Computed values

* WRe<sub>2</sub>S<sub>2</sub>Se<sub>4</sub> [P3m1, No. 156]: DFT-LDA density of states within about 0.2 eV of the Fermi level 0.627 states/eV per atom
* PbSiC<sub>2</sub> [Pmm2, No. 25], at 1.5 GPa: rev-vdW-DF2 volume 15 Å³/atom
* Na2Au2SeS5 [C2]: TPSS (remark: doubtful: it includes the strain energy of another functional's geometry) formation energy -0.3 eV/atom
* antipolar orthorhombic hafnium oxide, uniaxially strained by +2% along [100]: HSE06 hybrid DFT calculated smallest direct gap 6.056 eV; vs observed: unstrained HfO2 (phase not stated): smallest direct gap 5.9 eV
* Ca2IrZnO6 [R3]: MACE-MPA-0 (machine-learned potential) shear modulus (Hill average) 32.74 GPa, Young's modulus (Hill average) 88.84 GPa, elastic constant C11 199.0 GPa, elastic constant C12 119.3 GPa, elastic constant C13 74.04 GPa, elastic constant C33 97.51 GPa
* ErZrBi [P4/nmm, No. 129]: PET-OMat-S (machine-learned potential) bulk modulus 70 GPa
* Cu<sub>2</sub>MgGeTe<sub>4</sub> [I-4, No. 82]: DFT (PBEsol) calculated band gap 0.0 eV
* Sc3O4Br [P4/mmm]: HSE06 hybrid DFT calculated smallest direct gap 3.152 eV